DFT results

Compound; Symmetry; Case; Theory; Remark; Result
HfTe₄V; -; freestanding sheet; DFT-PBEsol; doubtful: the average over energy may be far from the value at the Fermi level itself, and can even change the other way; density of states within about 0.2 eV of the Fermi level 0.534 states/eV per atom
Pt₂Te₃; R3̄m; +3.6% uniaxial strain along [0001], other dimensions held; PBE+D3(BJ); -; "density of states within about 0.2 eV of the Fermi level 0.286 states/eV per atom; energy relative to the unstrained cell 6.929 meV/atom; uniaxial stress, positive in tension 2.423 GPa"